{"formula": "missing oxygen atom in the amorphous InGaZnO4 network", "case": "168-atom sample no. 5", "xc": "DD-PBE0", "remark": "a learned potential made the glass; not checked against measurements; corrected for the glass's own relaxation", "long-range migration barrier from the deepest site (charge +2) [eV]": 1.22}